Calculations on MgPt7Si2 (space group I4/mmm) with r²SCAN yield an enthalpy of formation of -0.7 eV/atom.
With r²SCAN, we obtain for Ti4Ir2Zn3 (space group C2/m) a lightness (L*) of 75, an a* (CIELAB colour) of 2, a color parameter b* of 3 and a C* (CIELAB color) of 4.